According to r2SCAN, a Ga dopant on an Al site (GaAl) in MnAl12 [#204] (substituted fraction x = 1/24) has a lattice constant a of 7.418 Å, a mean distance from the doped site to its 11 nearest neighbours of 2.771 Å and a change in volume per atom of -0.035 %. According to PBEsol, a La dopant on a U site (LaU) (12-fold site) in U2Cu2As3O [#129] (x_La = 25%) has a lattice constant a of 3.880 Å, a lattice constant c of 17.92 Å, a mean distance from the doped site to its 12 nearest neighbours of 3.164 Å and a change in volume per atom of 3.010 %. At the r2SCAN level, D022 TaPd3 [#139] shows a lattice constant a of 3.895 Å and a lattice constant c of 8.004 Å. When it is measured, a = 3.89 Å (TiAl3 type (DO22)). According to r2SCAN, a Ge dopant on a P site (GeP) (next to 2 Ga and 2 In) in In3Ga2P2As3 [#8] (substituted fraction x = 1/6) has a lattice constant a of 13.74 Å, a lattice constant b of 4.129 Å, a lattice constant c of 10.15 Å, a mean distance from the doped site to its 4 nearest neighbours of 2.525 Å and a change in volume per atom of 0.798 %. At the r2SCAN level, PtNi3Al6 [#156] shows a lattice constant a of 4.064 Å, a lattice constant c of 9.907 Å, a density of 6.247 g/cm³, a mean distance to the nearest neighbour of 2.429 Å and a shortest distance between two atoms of 2.387 Å. According to r2SCAN, a Pb dopant on a Sn site (PbSn) in LaAg2Sn [#194] (substituted fraction x = 1/8) has a lattice constant a of 4.823 Å, a lattice constant c of 9.638 Å, a mean distance from the doped site to its 6 nearest neighbours of 2.999 Å and a change in volume per atom of 0.451 %. According to r2SCAN, a Ba dopant on a La site (BaLa) in RbK2LaBr6 [#146] (substituted fraction x = 1/4) has a lattice constant a of 8.252 Å, a lattice constant c of 21.53 Å, a mean distance from the doped site to its 6 nearest neighbours of 3.208 Å and a change in volume per atom of 1.377 %. At the r2SCAN level, Se substituting for Te (next to 3 Hf) in a sheet of Hf3TiTe8 (1 in 24) shows a lattice constant a of 7.893 Å, a height between the outermost atoms of 3.531 Å, a mean distance from the doped site to its 3 nearest neighbours of 2.662 Å and a change in area per atom of -0.541 %.